{"compound": "Lu₂Ti₄O₁₁", "space_group": "C2/c, #15", "system": "lutetium vacancy, at the allowed chemical potentials that minimize its formation energy", "method": "r²SCAN with HSE06 band edges", "remark": "further charges may be stable", "formation energy with Fermi level at valence band top (charge +3) [eV]": 2.24, "formation energy with Fermi level at valence band top (charge +2) [eV]": 2.81, "formation energy with Fermi level at valence band top (charge +1) [eV]": 4.37, "formation energy with Fermi level at valence band top (charge 0) [eV]": 6.01, "formation energy with Fermi level at valence band top (charge -1) [eV]": 8.07, "formation energy with Fermi level at valence band top (charge -3) [eV]": 10.71}